fergusonite LaNbO4 (C2/c); GGA-PBEsol; shortest La–X distance (X in the first shell) 2.423 Å; first-shell La bond distance (max.) 2.544 Å